First-principles data

According to r2SCAN, Si incorporated on the Y sublattice neighboring the O self-interstitial in C-type yttrium sesquioxide (charge -1, C1 symmetry, local vibrational mode: the 2nd highest of 5 found about its light atoms) has a share of the mode's kinetic energy (on the defect's Si) of 0.43, a share of the mode's kinetic energy (on an O 1.65 Å from the defect's Si, the higher in share of 2 such) of 0.24, a share of the mode's kinetic energy (on an O 1.66 Å from the defect's Si) of 0.23, a share of the mode's kinetic energy (on an O 1.65 Å from the defect's Si, the lower in share of 2 such) of 0.06 and an angle of the motion from a ⟨110⟩ direction (for the defect's Si) of 15 degrees.